{"compound": "ILuO", "space_group": "P4/nmm", "method": "optB86b-vdW", "density [g/cm³]": 7.76, "energy above competing phases [meV/atom]": -87}